DFT results

clean W(110) surface after uptake of 7.1 F atoms/nm², removal of one surface atom as WF4(g), lateral cell area of 0.85 nm² by rev-vdW-DF2//r²SCAN+rVV10 (remark: not checked against measurements; an upper bound) => ΔE$_{rem}$ (minimum over sites found, any ligands supplied by the surface) 7.03 eV
GaN(0001), with OH on three in four of the top Ga atoms and H2O on the rest, after replacing 5.7 OH per nm² by Br, removal of one surface atom as GaBr3(g), 1.05 nm² cell by RPBE//r²SCAN+rVV10 (remark: not checked against measurements; a rebuilt layer, which a real surface needn't reach; an upper bound; the polar slab has an unscreened field; the starting surface has a lower form) => ΔE$_{rem}$ (minimum over sites found, any ligands supplied by the surface) 1.61 eV